When Cu2WS2Se2 (Fmm2) is calculated with PET-MAD-S 1.6+D3(BJ) (machine-learned potential), the Hill-averaged shear modulus GH is 18.67 GPa and the VRH-averaged elastic modulus E is 46.34 GPa.